First-principles data

formula, space group, case, functional, theoretical E_gap [eV]
intermetallic ScRh6Ga5 (010), Cmmm, 12.8 Å thick film, DFT-HSE06, 0.00
intermetallic Ta2RuFe3 (10-10), P63/mmc, 8.2 Å thick film, DFT-HSE06, 0.00